Simulation summary

formula; space group; system; method; remark; result
Y4SiO8; C2/m; at 1.5 GPa; mBJ; doubtful; directionally averaged hole effective mass (harmonic mean) 6.589 m₀
niobium molybdenum oxide (Nb2MoO8); Cmm2; at 5 GPa; GGA-PBEsol; -; directionally averaged hole effective mass (harmonic mean) 2.259 m₀
strontium calcium zirconium oxide (Sr3CaZr4O12); P-42m; -; GGA-PBEsol; doubtful; directionally averaged hole effective mass (harmonic mean) 0.890 m₀
BaTiO3; Amm2; -; MGGAC; doubtful; directionally averaged hole effective mass (harmonic mean) 1.243 m₀
sodium gold chloride (Na5AuCl4); C2/m; -; r2SCAN-L; doubtful; directionally averaged hole effective mass (harmonic mean) 1.061 m₀
AgInGeS4; I-4; -; TASK; doubtful; directionally averaged hole effective mass (harmonic mean) 1.142 m₀
RuN3O3Br; P63mc; -; r2SCAN+rVV10; doubtful; directionally averaged hole effective mass (harmonic mean) 2.384 m₀
BaHTeI; P63mc; -; GGA-PBEsol; -; "directionally averaged hole effective mass (harmonic mean) 1.024 m₀; elastic modulus C11 19.93 GPa; elastic modulus C12 21.93 GPa; elastic modulus C13 9.12 GPa; elastic modulus C33 11.84 GPa"
NaLiHgTe2; I-4m2; -; GGA-PBEsol; doubtful: the gap is so narrow that the bands may be inverted; directionally averaged hole effective mass (harmonic mean) 0.078 m₀
Li2CdSTe; P3m1; +3% biaxial strain in the (0001) plane; r2SCAN+SOC; -; directionally averaged hole effective mass (harmonic mean) 0.365 m₀
C26H18Se2; P-1; -; HSE06+D3; doubtful; directionally averaged hole effective mass (harmonic mean) 3.879 m₀
KAu2P; I-42d; +1.5% biaxial strain in the (001) plane; TPSS; doubtful; "directionally averaged hole effective mass (harmonic mean) 0.300 m₀; strain-induced change in total energy 0.921 meV per atom; ⟨σ∥⟩ (tension positive) 0.312 GPa"
potassium magnesium iridium chloride (KMgIrCl6); P312; at the lattice parameters of RbMgIrCl6; r²SCAN; doubtful; directionally averaged hole effective mass (harmonic mean) 3.837 m₀
BaLuTe2H; P4/mmm; -; GGA-PBEsol; -; "directionally averaged hole effective mass (harmonic mean) 0.336 m₀; isotropic shear modulus μ (Hill approximation) 26.99 GPa; E_Hill 67.40 GPa; elastic modulus C11 116.7 GPa; elastic modulus C12 23.72 GPa"
CuMnO2; P-1; -; GGA-PBEsol; doubtful; directionally averaged hole effective mass (harmonic mean) 2.392 m₀
La2CF2; R-3m; -; rev-vdW-DF2; doubtful: two programs disagree under rev-vdW-DF2; directionally averaged hole effective mass (harmonic mean) 1.795 m₀